DFT results

Q: What does HSE06 give for Cu2 Hf1 Zr3 (P4mm, No. 99)?
A: The compression modulus is 111 GPa.

Task: estimate the HSE06 result for Cd1 Cu2 Ge1 Te4 (I-42m, No. 121).
Answer: calculated electronic band gap 0.75 eV

Q: What does HISS give for InGaBSb3 (Cc)?
A: The electron effective mass is 0.24 m0.

Task: estimate the r2SCAN result for Na7SbO6 (R3).
Answer: low-frequency dielectric constant 8.3

Q: What does PBEsol give for Mg2SiO4 (Fd-3m) (+3% biaxial strain in the (110) plane)?
A: The low-frequency dielectric constant is 9.0.
In the lab, unstrained Mg2SiO4 (forsterite, Pnma) shows a static permittivity of 6.2 (298 K).

Q: What does LDA give for RuBiSe (P21/c)?
A: The electron effective mass is 0.54 m0.

Task: estimate the PET-MAD-S 1.6 (machine-learned potential) result for Ga5 N2 P3 (R3m, No. 160).
Answer: C44 57.23 GPa, VRH Poisson's ratio 0.257, HV (empirical estimate) 9.491 GPa, longitudinal wave speed cL in a polycrystal 6.367 km/s, transverse elastic wave velocity in the polycrystal 3.643 km/s and Debye temperature from elastic constants 473.7 K

Task: estimate the PBEsol result for RbAsCl3F (P1).
Answer: E_form -1.49 eV per atom

Task: estimate the M06 result for B2 Br5 Cl1 (Pm, No. 6) (at 8 GPa).
Answer: calculated minimum direct band gap 5.042 eV

Task: estimate the PET-MAD-S 1.6 (machine-learned potential) result for Zn6Te5O (P31m).
Answer: transverse elastic wave velocity in the polycrystal 2.122 km/s and Debye temperature from elastic constants 241.8 K

Task: estimate the HSE06+D3 result for Hf2S3Se (Pm).
Answer: calculated electronic band gap 1.55 eV

Task: estimate the r2SCAN result for Ca1 Mg1 Pb1 (Pnma, No. 62).
Answer: compression modulus 41 GPa

Task: estimate the r2SCAN result for F4 Lu1 S4 Sc3 (I4mm, No. 107) (+2.25% biaxial strain in the (110) plane, other dimensions held).
Answer: avg. NN distance rNN 2.454 Å, d_min(Sc–first shell) 2.310 Å and longest Sc bond length in the first coordination shell 2.434 Å

Q: What does PBEsol give for Cd2 Cl1 I2 Mg1 Sb1 (Pm, No. 6)?
A: The mh* (harmonic average over directions) is 0.271 m0, the G_Hill is 6.05 GPa, the polycrystalline Young's modulus (Hill) is 16.25 GPa, the VRH Poisson's ratio is 0.342 and the longitudinal wave speed cL in a polycrystal is 2.435 km/s.

Q: What does SevenNet-0 (machine-learned potential) give for Ga2 Ge5 La4 Si1 (C2, No. 5) (remark: doubtful: it relaxed to a cell whose proportions differ from the given one's by over 8%)?
A: The cell volume per atom is 23.7 Å³ per atom.

Task: estimate the r2SCAN result for Ga1 Ir1 Ru1 V1 (F-43m, No. 216) (at 1.5 GPa) (remark: without LO-TO splitting).
Answer: ω_max(Γ) 241 1/cm

Q: What does LDA give for Cd1 Te2 Zn1 (Pmm2, No. 25) (+1% biaxial strain in the (001) plane)?
A: The cell volume per atom is 30.6 Å³ per atom.

Q: What does CHGNet 0.3.0 (machine-learned potential) give for Hf1 O10 Ta2 W1 (P4mm, No. 99) (+5.4% shear strain between [110] and [001]) (remark: without LO-TO splitting)?
A: The ω_max(Γ) is 957 1/cm.

Q: What does CAM-B3LYP give for At2 Pb1 (P63mc, No. 186) (+2.4% uniaxial strain along [11-20], other dimensions held)?
A: The calculated minimum direct band gap is 4.589 eV.

Task: estimate the PET-OMat-S (machine-learned potential) result for K2CaCdP2 (P-4m2).
Answer: cell volume per atom 28.4 Å³ per atom

Q: What does r2SCAN give for Al1 Cu4 Ga1 S6 (Cm, No. 8) (+1.2% biaxial strain in the (001) plane)?
A: The min. optical phonon freq. at Γ (imag. as negative) is 71.05 1/cm.

Task: estimate the LDA result for LaTi3 (Cmmm).
Answer: calculated electronic band gap 0.00 eV

Q: What does r²SCAN+rVV10 give for Hf2ZrS3Te3 (P3m1)?
A: The ρ_calc is 6.470 g/cm3, the avg. NN distance rNN is 2.701 Å, the a-axis lattice constant is 3.785 Å, the cell length c is 19.18 Å and the ⟨dNN⟩ (Zr site, 6-fold coordination) is 2.730 Å.

Q: What does SOGGA11 give for indium(III) nitride (InN) (F-43m, No. 216) (-1% uniaxial strain along [110])?
A: The ΔE vs. the undeformed cell is 0.609 meV/atom and the applied uniaxial stress (σ > 0 for tension) is -1.211 GPa.